Calculated properties

1. BaIr2B2 (space group #139), (101) slab, 3.7 Å thin film: GGA-PBEsol DOS within ~0.2 eV of EF 0.503 states/eV per atom
2. EuAgSeF, film, in (101) orientation,, thickness ≈ 11 Å, S substituted for the outermost Se: r²SCAN DOS within ~0.2 eV of EF 1.765 states/eV per atom, spin polarisation near the Fermi level 98.97 %, largest atomic spin magnetic moment 6.795 Bohr magnetons
3. VSn2Se6 (space group #162), nanosheet, layer number N = 1: r2SCAN+rVV10 (remark: doubtful: the cells may differ in a second way, such as a distortion that only some of them made, so their differences needn't come from the stated change) DOS within ~0.2 eV of EF 0.341 states/eV per atom
4. PtAuAg2 (space group #12), (010) slab, 8.5 Å thin film: HSE (remark: doubtful) DOS within ~0.2 eV of EF 0.268 states/eV per atom